Formula & System & Method & Remark & Segregation energy from an interstitial site in bulk WSi2 (negative if bound) (most stable site) [eV] \\
\hline
interstitial H at the (103)[010] symmetric tilt grain boundary in C11b WSi2 & one solute atom per 1.00 nm² & RPBE & not checked against measurements & -0.19 \\